Computed values

C₃GeSi₄ [#215], neutral silicon vacancy, 32-atom supercell, referenced to the pure elements / PET-OMat-S (machine-learned potential) / E_form 1.3 eV